r2SCAN ΔSCF on r2SCAN+rVV10 geometries gives an O atom (in OH; bonded to H, and to Si of the surface; accepting an H bond from O, donating an H bond to O) of reacted H2O (split into OH (on Si) and H (on O)) on dried non-crystalline SiO2 with strained, surface-exposed Si and free OH at an areal density of 1.4 nm⁻² (coverage 0.69 per nm²) (remark: its lab check passed, but had no case like this; one small patch, and a learned potential made the glass; the surface is metastable, as it has a lower form; other products may be lower) an O 1s binding energy (referenced to the vacuum level of the adsorbate-free surface, calibrated to one measured line) of 538.86 eV, an O 1s binding energy shift relative to the substrate peak of 0.70 eV, an initial-state term of ΔEB(O 1s) relative to the substrate line of 0.10 eV and a final-state contribution to the O 1s core-level shift relative to the substrate peak of 0.60 eV.